{"compound": "C4HgSr", "space_group": "P6/mmm", "method": "r2SCAN+rVV10", "width of the hyperbolic energy window [eV]": 0.00, "C*ab": 9, "CIELAB L*": 70, "CIE a*": -7, "b* value": -6, "plasma energy (minimum over polarisation directions) [eV]": 1.73}